Calculated properties

surface step Ir(cyclo[CH2CH2CHCHCH2CHCHCH])(C5H4Me)* → Ir(C5H4Me)* + cyclo[CH2CH2CHCHCH2CHCHCH]* on Ir(100) | harmonic transition-state theory on optB88-vdW//rev-vdW-DF2 (remark: the same calculation in rev-vdW-DF2 missed its lab check on barriers; an adsorbate's ring lies on the surface, and has nearly left its metal; close to its periodic image, so may depend on the cell's size; DFT didn't follow the whole path) | log10 of the forward rate constant in s⁻¹ (200 °C) 1.7 | log10 of the forward rate constant in s⁻¹ (300 °C) 3.6 | log10 of the forward rate constant in s⁻¹ (400 °C) 5.0
the reaction Rh(C2H4)2(Cp)* → Rh(cyclo[CCHCHCHCH])(C2H4)2* + H* on Rh(211) precovered with 1.7 (Cp) per nm², 1.78 nm² cell | harmonic transition-state theory on rev-vdW-DF2 (remark: this method missed its lab check on clean surfaces' barriers; the layer rearranges into a higher form than its reference, and a lower one may exist; an adsorbate's ring lies on the surface, and has nearly left its metal; an adsorbed state may be short-lived; the search may have missed a lower arrangement of the layer; may be too fast, as any rise to the separated fragments isn't counted) | log10 of the forward rate constant in s⁻¹ (200 °C) 6.5 | log10 of the forward rate constant in s⁻¹ (300 °C) 7.8 | log10 of the forward rate constant in s⁻¹ (400 °C) 8.7